Calculated properties

Hg2CdZnS4 in P-4, (001) surface
functional: DFT (r2SCAN)
γ_surf: 0.2 J m-2